Ti2Pt2GeSi [P-4m2], +1.5% biaxial strain in the (001) plane by PET-OMat-S (machine-learned potential) → strain energy E_s 4.614 meV atom⁻¹, average of the two in-plane principal stresses (tension taken as positive) 2.825 GPa